1. vapor-phase conversion of VOCl₃ and CO to VCl₃ and CO₂ via oxygen transfer: ωB97X-D3(BJ) (remark: spin-contaminated) transition-state entropy at 298 K and 1 bar (relative to the separated reactants, singlet path) -121.4 J/(mol K), zero-point contribution to the transition-state enthalpy (relative to the separated reactants, singlet path) -0.5 kJ/mol
2. Pt(CH₃)₂(CO)₂ + SiH₄ → Pt(SiH₃)(CH₃)(CO)₂ + CH₄ (silylation, gas phase): ωB97X-D3(BJ) transition-state entropy at 298 K and 1 bar (relative to the separated reactants, singlet path, step 2 of 2) -138.4 J/(mol K), zero-point contribution to the transition-state enthalpy (relative to the separated reactants, singlet path, step 2 of 2) 3.7 kJ/mol
3. bimolecular gas-phase exchange MoO₂F₂ + AlH₃ → MoH(O)₂F + AlH₂F: ωB97X-D3(BJ) transition-state entropy at 298 K and 1 bar (relative to the separated reactants, singlet path, step 2 of 2) -145.0 J/(mol K), zero-point contribution to the transition-state enthalpy (relative to the separated reactants, singlet path, step 2 of 2) 10.2 kJ/mol
4. the gas-phase ligand exchange WF6 + AlH3 → WHF5 + AlH2F: ωB97X-D3(BJ) transition-state entropy at 298 K and 1 bar (relative to the separated reactants, singlet path, step 2 of 2) -139.1 J/(mol K), zero-point contribution to the transition-state enthalpy (relative to the separated reactants, singlet path, step 2 of 2) 15.4 kJ/mol
5. gas-phase oxidative addition RhCp + CH4 → RhH(CH3)Cp: ωB97X-D3(BJ) transition-state entropy at 298 K and 1 bar (relative to the separated reactants, triplet path, step 2 of 2) -119.7 J/(mol K), zero-point contribution to the transition-state enthalpy (relative to the separated reactants, triplet path, step 2 of 2) -6.3 kJ/mol
6. gas-phase ligand exchange MoH2Cp2 + Zn(C2H5)2 → MoH(C2H5)Cp2 + ZnH(C2H5): ωB97X-D3(BJ) transition-state entropy at 298 K and 1 bar (relative to the separated reactants, singlet path) -198.7 J/(mol K), zero-point contribution to the transition-state enthalpy (relative to the separated reactants, singlet path) 3.1 kJ/mol
7. the gas-phase silylation Rh(C2H4)2(acac) + SiH4 → Rh(C2H4)2(SiH3) + Hacac, Hacac: acetylacetone (enol), acac: acetylacetonate: ωB97X-D3(BJ) transition-state entropy at 298 K and 1 bar (relative to the separated reactants, singlet path, step 1 of 2) -149.0 J/(mol K), zero-point contribution to the transition-state enthalpy (relative to the separated reactants, singlet path, step 1 of 2) 8.8 kJ/mol
8. the gas-phase protolysis Ru(dmpd)2 + HCl → Ru(dmpd)Cl + Hdmpd, Hdmpd: 2,4-dimethyl-1,3-pentadiene, dmpd: 2,4-dimethylpentadienyl: ωB97X-D3(BJ) transition-state entropy at 298 K and 1 bar (relative to the separated reactants, singlet path, step 2 of 2) -140.6 J/(mol K), zero-point contribution to the transition-state enthalpy (relative to the separated reactants, singlet path, step 2 of 2) 13.4 kJ/mol
9. gas-phase silylation WH2Cp2 + SiH4 → WH2(SiH3)Cp + CpH: ωB97X-D3(BJ) transition-state entropy at 298 K and 1 bar (relative to the separated reactants, singlet path, step 1 of 2) -142.9 J/(mol K), zero-point contribution to the transition-state enthalpy (relative to the separated reactants, singlet path, step 1 of 2) 6.2 kJ/mol
10. the gas-phase oxidative addition MoCl4 + N2H4 → Mo(NH2)2Cl4: ωB97X-D3(BJ) transition-state entropy at 298 K and 1 bar (relative to the separated reactants, triplet path, step 2 of 2) -174.0 J/(mol K), zero-point contribution to the transition-state enthalpy (relative to the separated reactants, triplet path, step 2 of 2) -1.4 kJ/mol
11. gas-phase reaction between MoO₂I₂ and NH₃ yielding the addition product Mo(NH₂O)(OH)I₂: ωB97X-D3(BJ) transition-state entropy at 298 K and 1 bar (relative to the separated reactants, triplet path, step 1 of 2) -123.8 J/(mol K), zero-point contribution to the transition-state enthalpy (relative to the separated reactants, triplet path, step 1 of 2) 6.7 kJ/mol
12. Ru(CH₂CHCHCH₂)(CO)₂ + SiH₂Cl₂ → RuH(CH₂CHCHCH₂)(SiHCl₂)(CO)₂ (gas phase, oxidative addition): ωB97X-D3(BJ) transition-state entropy at 298 K and 1 bar (relative to the separated reactants, singlet path, step 2 of 2) -182.6 J/(mol K), zero-point contribution to the transition-state enthalpy (relative to the separated reactants, singlet path, step 2 of 2) 0.2 kJ/mol